Compound & Symmetry & System & Theory & Result \\
\hline
PbO2 & Pnnm & - & MACE-MPA-0 (machine-learned potential) & lowest zone-centre optic mode frequency (negative when imaginary) 67.31 1/cm \\
Ta3VW4 & P4/mmm & - & HSE06 & lowest zone-centre optic mode frequency (negative when imaginary) 22.71 1/cm \\
LiSr2CuAs2 & P-6m2 & - & PBEsol & lowest zone-centre optic mode frequency (negative when imaginary) 93.31 1/cm \\
Ag2SiS3 & Cc & at 2 GPa & PBEsol & lowest zone-centre optic mode frequency (negative when imaginary) 22.56 1/cm; ⟨ε_∞⟩ 7.676; static refractive index n(0) averaged over directions 2.771 \\
Zr4PdAu & P4/mmm & - & r²SCAN & lowest zone-centre optic mode frequency (negative when imaginary) 61.42 1/cm \\
La3FeBi & R3m & +2% biaxial strain in the (0001) plane, other dimensions held & PBEsol & lowest zone-centre optic mode frequency (negative when imaginary) -56.39 1/cm \\
ScTaTi2P2 & I4mm & - & PET-MAD-S 1.6 (machine-learned potential) & lowest zone-centre optic mode frequency (negative when imaginary) 131.5 1/cm \\
foordite (SnNb2O6) & - & -1.2% uniaxial strain along [100] & PBEsol & lowest zone-centre optic mode frequency (negative when imaginary) 63.87 1/cm; ⟨ε_∞⟩ 7.000; static refractive index n(0) averaged over directions 2.646 \\
Ti3Os & Immm & - & r²SCAN & lowest zone-centre optic mode frequency (negative when imaginary) 152.9 1/cm \\
CaMg2In2N4 & Cm & - & r²SCAN & lowest zone-centre optic mode frequency (negative when imaginary) 78.14 1/cm \\
LaPt2PdSi2 & P-3m1 & - & MACE-MPA-0 (machine-learned potential) & lowest zone-centre optic mode frequency (negative when imaginary) 84.14 1/cm \\
CaScPt2Al & I-4m2 & - & PET-OMAD-S (machine-learned potential) & lowest zone-centre optic mode frequency (negative when imaginary) 88.38 1/cm \\